[r2SCAN ΔSCF] α-quartz silicon dioxide, native silicon interstitial, charge +4, atom: Si with 4 O at 1.56 to 1.75 Å and 1 Si at 2.62 Å, part of the defect (remark: such values missed their lab check; an unsure alignment; the frozen core may make Si's shifts 10 to 20% too large): EB(Si 2p) − EB(Si 2p, perfect crystal) = 4.65 eV, initial-state contribution to the Si 2p core-level shift relative to the perfect crystal = 4.77 eV
[CCSD(T) with measured sublimation enthalpies] the reaction MoOF4(g) + 1/2 (CH3)2NNH2(g) → Mo(s) + CO(g) + 1/2 N2(g) + 4 HF(g): ΔH_298K for the reaction = 0.42 eV
[DFT-HSE06] H_i defect in amorphous In-Ga-Zn oxide, cation ratio In:Ga:Zn = 2:2:1, mean over 4 sites with 1 In + 1 Ga + 1 Zn around the hydroxyl's O, Fermi level at the conduction band minimum, against ½H2 (remark: a learned potential made the glass; not checked against measurements): defect formation energy, q = +1 = -0.66 eV
[DFT-r2SCAN] excess hydrogen atom in a-TaN, one supercell, highest-energy transition state of the easiest percolating path, with Ta atoms at 1.82, 1.83 and 1.85 Å (remark: a learned potential made the glass): imaginary vibrational frequency of H in the fixed host (lowest of three modes) = 795 cm⁻¹, partial-Hessian vibrational frequency (only the H atom displaced, middle of three modes) = 1684 1/cm, wavenumber of the highest of three localised hydrogen modes in a rigid host = 2019 1/cm
[HSE06 (relaxed in HSE06)] nitrogen substituting for oxygen in amorphous indium gallium oxide with In:Ga = 1:5, O site, host d(O–Ga) = 1.91, 2.06, 2.07 Å and d(O–In) = 2.33 Å, EF = E_CBM, μ = ½E(N2) and ½E(O2) (remark: a learned potential made the glass; not checked against measurements, and a related check on crystals missed; one site in one model): defect formation energy, q = +1 = 6.34 eV, defect formation energy, q = 0 = 4.94 eV, defect formation energy, q = -1 = 3.01 eV
[DFT-r2SCAN] Al2O3-capped Ru2Al3(110) in the Os2Al3 structure, thin cap generated by melt-quench, layer coverage 51 nm⁻², mean over 2 configurations, surface supercell area 155 Å² (remark: not checked against measurements; a learned potential made the layer): fraction of reflected electrons with conserved in-plane wavevector = 0.43, interband reflection probability of electrons = 0.49
[ωB97M-V/SMD//B3LYP-D4] In–As oxidation by H2O2(aq) in InAs modeled as the InCl2(H2O)-AsH2 cluster, 3 more waters included explicitly, 1 mol dm⁻³ etchant, oxidation proceeds stepwise (remark: this method missed its lab check; B3LYP-D4 and ωB97M-V disagree, so the saddle may be misplaced; probably too high, as this functional overestimates saddles with a long O-O bond; the metal has fewer neighbors than in many solids, so may react far more easily than its film; the metal may hold too few waters; ωB97M-V's barriers on metals are below measured ones): gas-phase electronic term ΔE‡_gas of the Gibbs energy of activation at 25 °C = -4.4 kJ/mol, implicit solvation term in ΔG‡ (25 °C) = 66.9 kJ/mol, ΔZPE‡ at 25 °C = -0.3 kJ/mol, thermal enthalpy term in the activation free energy at 25 °C = -0.3 kJ/mol, −TΔS‡ at 25 °C = 54.6 kJ/mol
[rev-vdW-DF2] cyclo[C(CHC)CHCHCHCH] adsorbed on Rh(111) precovered with 4.0 CO per nm², supercell area of 1.01 nm²: shortest adsorbate-to-substrate C–Rh bond distance = 1.95 Å, maximum C-C bond length within the adsorbate = 1.49 Å
[r2SCAN-D4//PBE0-D3(BJ)] gas-phase reaction SiH3(nBu) → SiH2 + butane (remark: the same calculation in ωB97M-V missed its lab check): single-step barrier height in enthalpy at 298 K = 272.1 kJ/mol
[HISS] an N vacancy near the interface of pseudomorphic Al0.25Ga0.75N on GaN(0001), 3.5 Å into the Al0.25Ga0.75N from interface 1, the Ga face, (0001), of GaN against Al0.25Ga0.75N, at a site bonded to 1 Al + 3 Ga (remark: one site in one model; a metastable level in HSE06; the same calculation in HSE06 missed its lab check): Fermi level position above the GaN VBM where the stable charge state changes between +3 and +2 = 1.14 eV, Fermi level position above the GaN VBM where the stable charge state changes between +2 and +1 = 0.96 eV
[DFT (LDA)] rutile-phase TiO2 containing 2 Sc in place of Ti and 1 vacant O site per 8 formula units, lowest-energy configuration found, (101) film coherently strained to MoO2, space group P1, ideal rutile axes (remark: the same calculation in r2SCAN+rVV10 missed its lab check; r2SCAN+rVV10 missed a lab check of how strain shifts anatase's soft mode; undoped rutile TiO2 comes out much too soft): soft TO mode frequency for E ∥ a = 200 1/cm, soft TO mode frequency for E ∥ b = 200 1/cm, ω_soft (E ∥ c) = 266 1/cm, relative weight of the soft mode in the phonon part of the permittivity (E ∥ a) = 0.17, soft-mode fraction of the ionic dielectric constant along b = 0.11, proportion of the ionic dielectric response along c arising from the soft phonon = 0.22
[harmonic transition-state theory on r2SCAN+rVV10//rev-vdW-DF2] the reaction CH3O* → HCHO* + H* on Al-terminated θ-CuAl2(001) (remark: the same calculation in rev-vdW-DF2 missed its lab check on barriers): log10 of the forward rate coefficient in s⁻¹ at 200 °C = -3.7, log10 of the forward rate coefficient in s⁻¹ at 300 °C = -1.0, log10 of the forward rate coefficient in s⁻¹ at 400 °C = 0.8, log10 kb (s⁻¹ per site, unit coverages) at 300 °C = 1.4
[ωB97X-D3(BJ)] gaseous IrHF, name: fluorohydridoiridium (remark: a ground state's spin is unsure): Hirshfeld partial charge on iridium = 0.29 e, Hirshfeld partial charge on hydrogen = -0.03 e, Hirshfeld partial charge on fluorine = -0.26 e, net Hirshfeld spin population at the Ir site = 1.00, net Hirshfeld spin population at the H site = 0.00, net Hirshfeld spin population at the F site = 0.00
[HSE06 ΔSCF on r2SCAN geometries] rutile stannic oxide (space group P4_2/mnm), hydrogen in an interstitial position paired with a zinc atom occupying a tin lattice site, charge -1, atom: Zn with 6 O at 1.97 to 2.35 Å, part of the defect (remark: such values missed their lab check, which had only other elements): Zn 2p XPS chemical shift vs. Zn on the Sn site (q = -2) = 0.73 eV
[RPBE] O at the Cu(111)/α-Al2O3(0001) coincidence interface with Al-terminated α-Al2O3, 0.72 nm² of interface per solute atom, surface cell ratio 13:4, relative rotation 13.9°, residual Al2O3 strain -4.2% / -4.2% (remark: the same calculation in r2SCAN missed its lab check; an idealized interface, with no sites tried inside the Al2O3; the cell's two interfaces act on each other across the thin layer; the fracture surfaces are metastable): change in Griffith work of interfacial separation per solute atom (Rice-Wang, negative if embrittling), solute on the Al2O3 fracture surface = 3.29 eV
[DFT-r2SCAN] silicon (space group Fd-3m) with a substitutional antimony concentration of 1.5×10²¹ atoms/cm³ (3.12 at.%), periodically repeated neutral dopants, lattice constants fixed at the undoped r2SCAN values (remark: not checked against measurements): calculated Eg(strained) − Eg(unstrained) for the dopant-induced lattice strain alone = 0.026 eV
[rev-vdW-DF2] dissociation of adsorbed SiFN(CH3)2 into SiN(CH3)2* and F* on Si-terminated Mo3Si(110) (remark: this method missed its lab check): forward activation barrier from the adsorbed reactant = 0.76 eV
[DFT-r2SCAN] low-density a-InGaZnO4 (ρ = 5.24 g/cm³), O atom (bonded to 4 In; 3.53 Å from the defect) at interstitial H (charge +1; as a hydroxyl; nearest metals Zn at 2.5 Å, In at 2.7 Å, Ga at 3.2 Å, Ga at 3.4 Å and Zn at 3.5 Å) (remark: not checked against measurements; a learned potential made the glass; without the cell's charged background, about 0.2 eV higher per unit of positive charge; with the core hole its sign may differ): initial-state O 1s core-level binding energy shift relative to the O average in the defect-free film = 0.37 eV, initial-state ΔBE(O 1s) vs. the same atom without the defect = 0.04 eV
[r2SCAN-D4//ωB97X-D3(BJ)] gas-phase dissociation C5F10O → i-C3F7 + CF3CO, parent molecule: perfluoro(3-methyl-2-butanone) (remark: not checked against measurements): bond dissociation energy (BDE) at 0 K = 3.03 eV
[HISS] interstitial O near the interface of amorphous Al2O3 on amorphous InGaZnO4, 5.0 Å into the amorphous Al2O3 from interface 2, bonded to 2 Al + 1 O at charge 0, bonded to 3 Al at charge -2 (remark: one site in one model; shallow levels aren't counted): q(EF = E_VBM), a-InGaZnO4 = 0.00 e, stable charge state at the CBM of amorphous InGaZnO4 = -2 e
[RPBE//rev-vdW-DF2] H loss from cyclo[CH(O)CHCHCHCH]* to the surface, giving cyclo[CCHCH(O)CHCH]* + H*, on Ru(10-11): forward activation barrier from the adsorbed reactant = 0.62 eV
[transition-state theory on rev-vdW-DF2//r2SCAN+rVV10] otherwise clean Si(001)-(2×1) surface, reaction CH3* + H* → CH4(g) (recombinative desorption) at the two atoms of one dimer (Si-CH3 and Ge-H), 2.36 nm² supercell (remark: r2SCAN+rVV10 missed its lab check on barriers; a higher saddle may lie on the way; other bonds change too; the surface rearranged as it relaxed): log₁₀ of the first-order rate constant for barrier crossing at 400 °C, in s⁻¹ = -1.9, log₁₀ of the first-order rate constant for barrier crossing at 600 °C, in s⁻¹ = 1.7, log₁₀ of the first-order rate constant for barrier crossing at 800 °C, in s⁻¹ = 3.9, log₁₀ of the first-order rate constant for barrier crossing at 1000 °C, in s⁻¹ = 5.5
[r2SCAN+rVV10//rev-vdW-DF2] P2(ads) on TaSi2(10-12) with Si termination (remark: the same calculation in rev-vdW-DF2 missed its lab check; the surface itself rearranges): ΔE_form (ref. PH3(g) and H2(g)) = -2.75 eV
[rev-vdW-DF2//r2SCAN+rVV10] bare Co(0001), reaction Mo(MeCp)(CO)2(NO) → Mo(MeCp)(CO)(NO)* + CO* (Mo(MeCp)(CO)2(NO) = dicarbonyl(methylcyclopentadienyl)(nitrosyl)molybdenum), 0.84 nm² cell (remark: not checked against measurements): ΔE_rxn (separated reactants → adsorbed products) = -3.24 eV